Simulation summary

| formula | case | theory | remark | solution energy (taking up bixbyite Sc2O3 and giving off rutile TiO2) [eV per Sc] |
|---|---|---|---|---|
| a free-standing (110) film of 6 cation layers cut from rutile (P42/mnm) TiO2 | 2×1 cell, bare, doped with 2 Sc for Ti and 1 O vacancy per 38 Å² cell, dopants in the middle layers | one-shot HSE06 on r2SCAN+rVV10 orbitals and geometries | not checked against measurements | 1.023 |